DFT results

Q: What does r²SCAN+D3(BJ) give for a neutral O interstitial in MgCu5Ga2 (P4/mmm) (32-atom cell, from the pure elements) (remark: doubtful: it includes the strain energy of another functional's geometry)?
A: The defect formation energy is -2.1 eV.

Q: What does PBEsol give for a (1 1 0)-oriented surface of hafnium tungsten oxide HfWO$_4$ (I4$_1$md) (thickness t = 9.6 Å)?
A: The ionization potential (IP) is 4.4 eV.

Task: estimate the HSE03 result for FeF2 (C2/m) (remark: not the ground state; doubtful).
Answer: calculated band gap 2.4 eV

Task: estimate the HSE12 result for the (0 1 0) ordered In$_{0.5}$Ga$_{0.5}$N surface (Pmc2$_1$) (thickness t = 11.6 Å).
Answer: EA 3.6 eV